Crystal & Space group & Case & Method & Remark & Result \\
\hline
ordered Ga₀.₇₅Al₀.₂₅P & P4̄3m & In incorporated on the Al sublattice (In_Al), ordered alloy, chemical potentials referenced to the elemental phases & r²SCAN with HSE06 band edges & not checked against measurements & formation energy with Fermi level in mid gap 0.93 eV; most stable charge with Fermi level in mid gap 0.00 e \\
ordered Sc₀.₁₂₅Al₀.₈₇₅N & Cm & Pd at an interstitial site (Pdᵢ), ordered alloy, chemical potentials referenced to the elemental phases & r²SCAN with HSE06 band edges & a lower state may be missing; not converged with the cell's size; not checked against measurements & formation energy with Fermi level in mid gap 5.08 eV; most stable charge with Fermi level in mid gap 0.00 e \\
BiSbTe₃ & P2/m & C at an interstitial site (Cᵢ), ordered alloy, chemical potentials referenced to the elemental phases & r²SCAN+rVV10 with HSE06 band edges & an unsure finite-size correction; a lower state may be missing; not checked against measurements & formation energy with Fermi level in mid gap 3.75 eV; most stable charge with Fermi level in mid gap -2 e \\
ordered In₀.₇₅Al₀.₂₅As & P4̄3m & Er incorporated on the Al sublattice (Er_Al), ordered alloy, chemical potentials referenced to the elemental phases & rev-vdW-DF2 with HSE06 band edges & the guest's 4f shell is frozen; not checked against measurements & formation energy with Fermi level in mid gap -0.28 eV; most stable charge with Fermi level in mid gap 0.00 e \\
ordered AlSb₀.₇₅As₀.₂₅ & P4̄3m & C incorporated on the Sb sublattice (C_Sb), ordered alloy, chemical potentials referenced to the elemental phases & HSE06 hybrid DFT & not checked against measurements & formation energy with Fermi level in mid gap 1.74 eV; most stable charge with Fermi level in mid gap -1 e; formation energy with Fermi level at valence band top (charge -1) 2.46 eV \\
GaAl3P4 & P-43m & Sb on P's site, an ordered alloy, with the pure elements as reservoirs & rev-vdW-DF2 with HSE06 band edges & not checked against measurements & formation energy with Fermi level in mid gap 1.44 eV; most stable charge with Fermi level in mid gap 0.00 e \\
Si₂CN₄ & Aea2 & Ir incorporated on the Si sublattice (Ir_Si), chemical potentials referenced to the elemental phases & HSE06 hybrid DFT & a hybrid suits this metal reservoir poorly; not checked against measurements & formation energy with Fermi level in mid gap 6.91 eV; most stable charge with Fermi level in mid gap -1 e; formation energy with Fermi level at valence band top (charge +1) 5.86 eV; formation energy with Fermi level at valence band top (charge 0) 7.26 eV; formation energy with Fermi level at valence band top (charge -1) 9.80 eV; formation energy with Fermi level at valence band top (charge -2) 14.12 eV \\
ordered Ga₀.₅Al₀.₅Sb & P4̄m2 & Te incorporated on the Sb sublattice (Te_Sb), ordered alloy, chemical potentials referenced to the elemental phases & r²SCAN+rVV10 with HSE06 band edges & not checked against measurements & formation energy with Fermi level in mid gap -0.10 eV; most stable charge with Fermi level in mid gap 1 e \\